Calculations on monoclinic ZnWO4 (uniaxial ε_[001] = +2.4%, ε⊥ = 0) with r2SCAN+D3(BJ) yield a mean clamped-ion dielectric constant of 4.882 and a long-wavelength index of refraction (isotropic average) of 2.209. As measured, unstrained ZnWO4 (P2/c) has a refractive index of 2.19 (single crystal, at 633 nm).